DFT results

We ran HSE06 on monoclinic PtAuSb (platinum gold antimonide) [C2/m, monoclinic] and found that its calculated band gap with spin-orbit coupling is 0.00 eV.